We ran DFT (PBEsol) on Al4ScYN6 in Pm and found that its electron band mass is 0.32 m₀.
We ran DFT (PBEsol) on Rb2TeSeS4 in P1 and found that its electron band mass is 0.87 m₀.
We ran DFT (r2SCAN) on In5P4Sb in Imm2 (remark: doubtful: the gap is so narrow that the bands may be inverted) and found that its electron band mass is 0.05 m₀.
We ran HSE06+D3(BJ) on a two-dimensional structure of WSTe in Imm2 (2-layer stack) and found that its electron band mass is 0.41 m₀.
We ran DFT (r2SCAN) on Lu4ScLa3S12 in Pm and found that its electron band mass is 2.71 m₀.
We ran DFT (PBEsol) on SnPb4Se2Te3 in Cm (remark: doubtful: the gap is so narrow that the bands may be inverted) and found that its electron band mass is 0.11 m₀.
We ran N12 on GaAlCa2O5 in P1 and found that its electron band mass is 0.41 m₀.
We ran LAK on SrRbSb in P4/nmm and found that its electron band mass is 0.26 m₀.
We ran rVV10 on a two-dimensional structure of W2S3Te in C2/m (3-layer stack) (remark: doubtful) and found that its electron band mass is 0.58 m₀.
We ran DFT-LDA on GaAl3S6 in Cm and found that its electron band mass is 0.47 m₀.
When GaAlInN3 in Cc is calculated with DFT (PBEsol), the electron band mass is 0.16 m₀.
When NbSe2Cl2 in P-1 is calculated with rev-vdW-DF2 (remark: doubtful), the electron band mass is 1.14 m₀.
When Al3GaInSb5 in Cm is calculated with DFT (r2SCAN), the electron band mass is 0.16 m₀.
When Al3LaS6 in R3 is calculated with DFT (r2SCAN), the electron band mass is 0.37 m₀.
When niobium pentoxide in C2/m is calculated with PBEsol+SOC (remark: doubtful: a label or description may not fit the structure that was computed), the electron band mass is 0.72 m₀. Experiment gives Nb2O5 (α) an electron mass of 4 m_e (oxygen-deficient, n-type, Seebeck effect).
When a two-dimensional structure of In2TeSe in P6_3mc (number of layers: 1) is calculated with DFT-LDA, the electron band mass is 0.17 m₀.